Computed values

Mn₃IrRhSe₈ (Cm)
functional: PBEsol+DMFT
remark: not the ground state
largest lasting magnetic moment of any d shell in the paramagnetic regime: 4.299 μB
largest instantaneous d-electron local moment: 4.362 μB

MoCr₄Zn (F4̄3m)
functional: PBEsol+DMFT
largest lasting magnetic moment of any d shell in the paramagnetic regime: 0.090 μB
largest instantaneous d-electron local moment: 1.952 μB
quasiparticle mass renormalization: 1.231

Pd₂Se₃ (R3̄m), at 3 GPa
functional: PBEsol+DMFT
largest lasting magnetic moment of any d shell in the paramagnetic regime: 0.041 μB
largest instantaneous d-electron local moment: 0.914 μB
quasiparticle mass renormalization: 1.057

MnPd₂PtNi₄ (P4/mmm)
functional: PBEsol+DMFT
largest lasting magnetic moment of any d shell in the paramagnetic regime: 3.838 μB
largest instantaneous d-electron local moment: 3.949 μB

V₃CP (Cmcm)
functional: PBEsol+DMFT
largest lasting magnetic moment of any d shell in the paramagnetic regime: 0.155 μB
largest instantaneous d-electron local moment: 1.817 μB
quasiparticle mass renormalization: 1.234

ZrFeCo₄ (F4̄3m)
functional: PBEsol+DMFT
largest lasting magnetic moment of any d shell in the paramagnetic regime: 2.564 μB
largest instantaneous d-electron local moment: 2.769 μB

Zn₂CrS₄ (Aem2)
functional: PBEsol+DMFT
largest lasting magnetic moment of any d shell in the paramagnetic regime: 2.059 μB
largest instantaneous d-electron local moment: 2.601 μB

Hf₄VCrN₄ (Cm)
functional: PBEsol+DMFT
largest lasting magnetic moment of any d shell in the paramagnetic regime: 0.514 μB
largest instantaneous d-electron local moment: 2.019 μB
quasiparticle mass renormalization: 1.346